DFT results

vdW-DF2 run on Ir(111) with adsorbed WCl₅ and no other surface species or termination layer, molecular adsorbate, areal density 0.98 nm⁻² (remark: the same calculation in r2SCAN+rVV10 missed its lab check) finished: adsorbate binding energy Eb (more negative = stronger binding) = -1.86 eV
r2SCAN+rVV10 run on adsorption structure of CO₂ on bare, non-hydroxylated m-ZrO₂(1̄11), molecular adsorbate, areal density 0.75 nm⁻² finished: adsorbate binding energy Eb (more negative = stronger binding) = -1.39 eV
r2SCAN+rVV10 run on pyridine adsorbed on β-Si3N4(0001) with 6.0 NH2 and 6.0 NH per nm², coverage 0.67 per nm², intact (remark: not checked against measurements) finished: adsorbate binding energy Eb (more negative = stronger binding) = -0.42 eV
RPBE//rev-vdW-DF2 run on C₂H₂(ads) on θ-CuAl₂(001) (Al-term., 13.7 O/nm² preadsorbed), periodic surface cell of 1.46 square nanometres (remark: the same calculation in rev-vdW-DF2 missed its lab check on clean surfaces; the surface itself rearranges; the layer rearranges into a lower form than its reference; an adsorbed state may be short-lived; the layer has a lower arrangement that the search missed; may include a further rebuilding of the surface) finished: adsorption energy ΔE_ads (exothermic negative) = -0.33 eV, shift in adsorption energy vs. the clean surface (positive if weaker) = 1.40 eV
HSE06-D3//r2SCAN+rVV10 run on CO adsorbed on bare rutile TiO2(110), coverage 0.87 per nm², intact (remark: depends on the slab's thickness) finished: adsorbate binding energy Eb (more negative = stronger binding) = -0.57 eV
rev-vdW-DF2//r2SCAN+rVV10 run on AsH₃ adsorbate on dimerized Si₀.₅Ge₀.₅(100), 2×1 reconstruction, every dimer atom carrying exactly one Cl, molecular adsorbate, areal density 0.82 nm⁻² (remark: not checked against measurements; one random arrangement of the alloy) finished: adsorbate binding energy Eb (more negative = stronger binding) = -0.14 eV
r2SCAN+rVV10//rev-vdW-DF2 run on CpH adsorbed on Si-terminated tetragonal MoSi2(112) (remark: the same calculation in rev-vdW-DF2 missed its lab check) finished: adsorption energy ΔE_ads (exothermic negative) = -1.97 eV, E_form using CH₄ gas and H₂ gas as references = 4.79 eV
optB88-vdW//rev-vdW-DF2 run on AlCl3 adsorbed on Al-terminated γ-TiAl(110) (remark: the same calculation in rev-vdW-DF2 missed its lab check) finished: adsorption energy ΔE_ads (exothermic negative) = -2.00 eV, formation energy, ΔE_form, using solid Al, HCl gas and H₂ gas as references = -5.28 eV
r2SCAN+rVV10//rev-vdW-DF2 run on 1,3-cyclohexadiene/Ni(111) adsorption system, chd: 1,3-cyclohexadiene (remark: the same calculation in rev-vdW-DF2 missed its lab check) finished: adsorption energy ΔE_ads (exothermic negative) = -1.96 eV, E_form using CH₄ gas and H₂ gas as references = 5.44 eV
RPBE//rev-vdW-DF2 run on PH3 adsorbed on Si-terminated NiSi2(111) (remark: the same calculation in rev-vdW-DF2 missed its lab check) finished: adsorption energy ΔE_ads (exothermic negative) = 0.05 eV
r2SCAN+rVV10 run on H2S adsorbed on diamond(100)-(2×1), with one H on each dimer atom, coverage 0.99 per nm², intact (remark: not checked against measurements) finished: adsorbate binding energy Eb (more negative = stronger binding) = -0.16 eV
r2SCAN+rVV10 run on CH₄* on hexagonal La₂O₃(0001) hydroxylated to 10.0 OH per nm², molecular adsorbate, areal density 0.83 nm⁻² (remark: not checked against measurements; one of several forms of this termination; the surface is metastable, as it has a lower form) finished: adsorbate binding energy Eb (more negative = stronger binding) = -0.23 eV
optB88-vdW//rev-vdW-DF2 run on Al(CH3CH(CH2)CH3)I2 adsorbed on Al-terminated Al3Ti(110) (remark: the same calculation in rev-vdW-DF2 missed its lab check; an adsorbate has partly split; some starts fell apart, so it may be short-lived) finished: adsorption energy ΔE_ads (exothermic negative) = -2.17 eV, E_f (vs. Al(s), CH₄(g), HI(g), H₂(g)) = -1.79 eV
r2SCAN+rVV10 run on ZrCl₄ on fluorinated bixbyite In₂O₃(111) (3.4 bridging F/nm²), molecular adsorbate, areal density 0.56 nm⁻² (remark: not checked against measurements; a bond of the surface opens) finished: adsorbate binding energy Eb (more negative = stronger binding) = -2.71 eV
rev-vdW-DF2 run on Mo(N(CH3)2)4 adsorbed on Mo(110) precovered with 4.6 H per nm², periodic surface cell of 1.75 square nanometres (remark: this method missed its lab check on clean surfaces) finished: adsorption energy ΔE_ads (exothermic negative) = -3.81 eV
rev-vdW-DF2//r2SCAN+rVV10 run on InCp adsorbed on amorphous InGaZnO4 with 6.9 OH per nm², molecular adsorbate, areal density 0.86 nm⁻² (remark: not checked against measurements; partly dissociated, with a bond stretched by over 18%; one small patch, and a learned potential made the glass; the surface is metastable, as it has a lower form) finished: adsorbate binding energy Eb (more negative = stronger binding) = -0.74 eV
rev-vdW-DF2//r2SCAN+rVV10 run on SiH2(NMe2)2 adsorbed on fluorinated α-Al2O3(0001), with 15.3 bridging F per nm², coverage 0.73 per nm², intact (remark: not checked against measurements) finished: adsorbate binding energy Eb (more negative = stronger binding) = -0.35 eV
ωB97M-V//r2SCAN+rVV10 run on SiBr4 adsorbed on bare Ge(100), with buckled dimers (p(2×2)), coverage 0.78 per nm², intact (remark: the same calculation in r2SCAN+rVV10 missed its lab check; at best metastable, as a reacted form is lower in r2SCAN+rVV10) finished: adsorbate binding energy Eb (more negative = stronger binding) = -0.69 eV
r2SCAN+rVV10//rev-vdW-DF2 run on CH₃F adsorbed on the Al/Ir-terminated IrAl(110) surface (remark: the same calculation in rev-vdW-DF2 missed its lab check) finished: adsorption energy ΔE_ads (exothermic negative) = -0.37 eV, formation energy relative to CH₄(g), HF(g) and H₂(g) = 0.83 eV
ωB97M-V//r2SCAN+rVV10 run on SiPh(OMe)3 adsorbed on bare Cu2O(111), molecular adsorbate, areal density 0.81 nm⁻² (remark: not checked against measurements; the surface is metastable, as it has a lower form) finished: adsorbate binding energy Eb (more negative = stronger binding) = -2.91 eV
HSE06-D3//r2SCAN+rVV10 run on Ti(NMe2)4 adsorbed on bare MgO(100), molecular adsorbate, areal density 0.71 nm⁻² (remark: not checked against measurements) finished: adsorbate binding energy Eb (more negative = stronger binding) = -1.65 eV
r2SCAN+rVV10 run on Hf(OtBu)4 adsorbed on 4H-SiC(0001), with one OH on each top Si atom, coverage 0.56 per nm², intact (remark: not checked against measurements; an idealized termination) finished: adsorbate binding energy Eb (more negative = stronger binding) = -0.88 eV
RPBE-D3//r2SCAN+rVV10 run on SiMe4 adsorbed on α-cristobalite SiO2(101) with 2.4 OSiMe3 and 2.4 OH per nm², coverage 0.61 per nm², intact (remark: not checked against measurements; distant slab atoms move, so it may depend on the cell's size; one of several forms of this termination) finished: adsorbate binding energy Eb (more negative = stronger binding) = -0.39 eV
RPBE-D3//r2SCAN+rVV10 run on AlMe3/Si(100)-(2×1):H with one H on each dimer atom, molecular adsorbate, areal density 0.85 nm⁻² (remark: not checked against measurements; counts from the monomer, though the vapour can be largely dimers) finished: adsorbate binding energy Eb (more negative = stronger binding) = -0.44 eV
HSE06-D3//r2SCAN+rVV10 run on atomic O adsorbed on hydroxylated monoclinic HfO2(-111), with 2.3 terminal OH and 2.3 bridging OH per nm², coverage 0.76 per nm² (remark: not checked against measurements) finished: adsorbate binding energy Eb (more negative = stronger binding) = -2.37 eV, adsorption energy relative to ½ O₂ = 0.34 eV
HSE06-D3//r2SCAN+rVV10 run on AlMe2(OiPr) adsorbed on fluorinated β-Ga2O3(010), with 2.9 terminal F and 8.7 bridging F per nm², molecular adsorbate, areal density 0.73 nm⁻² (remark: not checked against measurements; counts from the monomer, though the vapour can be largely dimers; the surface is metastable, as it has a lower form; at best metastable, as a reacted form is lower in r2SCAN+rVV10; a bond of the surface opens) finished: adsorbate binding energy Eb (more negative = stronger binding) = -3.13 eV
RPBE//rev-vdW-DF2 run on CH₃CHO adsorbed on the Al/Rh-terminated RhAl(110) surface (remark: the same calculation in rev-vdW-DF2 missed its lab check) finished: adsorption energy ΔE_ads (exothermic negative) = -0.09 eV, formation energy relative to CH₄(g), H₂O(g) and H₂(g) = 2.61 eV
vdW-DF2 run on TiCl₄ on bare t-W₂N(001) (β-Mo₂N structure type), molecular adsorbate, areal density 0.68 nm⁻² (remark: the same calculation in r2SCAN+rVV10 missed its lab check; the surface is metastable, as it has a lower form) finished: adsorbate binding energy Eb (more negative = stronger binding) = -3.77 eV
r2SCAN+rVV10 run on Cu(111) with adsorbed BiCl₃ and no other surface species or termination layer, molecular adsorbate, areal density 1.14 nm⁻² (remark: this method missed its lab check; at best metastable, as a reacted form is lower in r2SCAN+rVV10) finished: adsorbate binding energy Eb (more negative = stronger binding) = -0.70 eV
RPBE//rev-vdW-DF2 run on adsorbed SiH(CH₃)₃ on Co(0001) (remark: the same calculation in rev-vdW-DF2 missed its lab check; some starts fell apart, so it may be short-lived) finished: adsorption energy ΔE_ads (exothermic negative) = 0.25 eV, formation energy relative to CH₄(g), SiH₄(g) and H₂(g) = 1.23 eV
RPBE//rev-vdW-DF2 run on HCOOH adsorbed on Rh(211) (remark: the same calculation in rev-vdW-DF2 missed its lab check) finished: adsorption energy ΔE_ads (exothermic negative) = -0.38 eV, formation energy relative to H₂O(g), CH₄(g) and H₂(g) = 1.75 eV
r2SCAN+rVV10//rev-vdW-DF2 run on CH₃CH(CH₃)OH adsorbed on the N/Ti-terminated TiN(100) surface (remark: the same calculation in rev-vdW-DF2 missed its lab check) finished: adsorption energy ΔE_ads (exothermic negative) = -0.94 eV, formation energy relative to CH₄(g), H₂O(g) and H₂(g) = 1.43 eV